{"formula": "BaZnOSe", "sg": "P3m1, #156", "xc": "hybrid DFT (HSE06)", "ΔH_f [eV/atom]": -1.88}
{"formula": "Rb2SCl4I2", "sg": "I4/mmm, #139", "xc": "TASK", "remark": "doubtful", "electron band mass [m₀]": 0.20}